a-InGaZnO4 obtained at a quenching rate of 270 K ps⁻¹, Zn atom (with a share of the trapped electrons; neighbours O at 2.00, 2.01, 2.14 and 2.15 Å; nearest metal In at 2.72 Å; 5.16 Å from the defect) at an O vacancy holding one H (charge -1; as H on metal; the missing O was bonded to 2 In and 2 Ga; nearest metals Ga at 2.1 Å, In at 2.4 Å, Ga at 2.4 Å, In at 2.8 Å and In at 3.2 Å); r2SCAN (remark: not checked against measurements; a learned potential made the glass; it may ionize in a larger cell; metals trap two of the electrons, and in HSE06 such forms are almost never as stable as charge +1; includes a lasting rearrangement of the glass; without the cell's charged background, about 0.2 eV higher per unit of positive charge; with the core hole its sign may differ); Zn 1s XPS binding energy shift (initial-state approximation) referenced to the mean of all Zn sites in the defect-free film: 0.38 eV; initial-state Zn 1s core-level binding energy shift relative to the same atom in the defect-free structure: 0.35 eV